Calculated properties

bare (110) face of RuO2, surface Ru atom (bonded to 6 O; 1.1 Å below the surface's top heavy atom; one of 6 alike) | r2SCAN ΔSCF on r2SCAN+rVV10 geometries | Ru 3d5/2 BE shift from the substrate signal 0.25 eV | Ru 3d5/2 initial-state shift vs. the substrate line 0.48 eV | Ru 3d5/2 XPS shift due to final-state effects, measured from the substrate's own peak -0.23 eV
layered hexagonal polymorph of GaN (kept unbuckled) with calcium on 6.25% of the metal sites and 2.08% of the nitrogen sites vacant for charge balance, stress-free, one quasi-random Ga45Ca3N47 cell | r2SCAN+rVV10 | unit-cell volume per cation site 22.60 Å^3 | c-to-a ratio 1.379